Simulation summary

compound; case; theory; remark; result
As vacancy near the interface of Al2O3 on As-terminated In0.5Ga0.5As(001); 1.1 Å into the In0.5Ga0.5As from interface 1, the upper As-terminated (001) face of In0.5Ga0.5As against Al2O3, at a site bonded to 1 Al + 1 Ga + 1 In; r2SCAN; "one site in one model; not converged with the cell's size; the same calculation in HSE06 missed its lab check"; U_eff (q = +2) -0.66 eV
bixbyite In2O3; Au substituting for In, charge +1, spin 1/2, on the In site with 6 O at a mean 2.18 Å, about Ci symmetry, nucleus: In with 6 O at 2.12 to 2.27 Å, 3.38 Å from the atom with the most spin, mean of 2 alike; PBEsol on HSE06 geometries; "this charge is never the stable one; the sign means little, as η is near 1"; C_Q(¹¹⁵In) 82.0 MHz
rutile (TiO2); Mn substituting for Ti, charge 0, spin 3/2, about D2h symmetry, nucleus: Ti with 6 O at 1.93 to 1.99 Å, 2.93 Å from the atom with the most spin, mean of 2 alike; r²SCAN on HSE06 geometries; "hardly checked against measurements for such a metal; in a test radical the isotropic part was over 25% off the all-electron value"; "isotropic hyperfine parameter a for ⁴⁷Ti -2.44 MHz; ⁴⁷Ti anisotropic hyperfine coupling b (A∥ = a + 2b) -0.28 MHz"
reaction AlH(CH3)2* → Al(CH3)2* + H* on Al-terminated γ-TiAl(110) precovered with 4.4 N(CH3)2 per nm²; cell cross-section 1.37 nm^2; harmonic transition-state theory on RPBE//rev-vdW-DF2; the layer rearranges into a higher form than its reference, and a lower one may exist; "log10 of the reverse rate coefficient in s⁻¹ per surface site at 300 °C, for unit coverages of the reacting species 4.3; log10(reaction probability per collision from the gas) at 300 °C, site blocking by the layer ignored -13.0"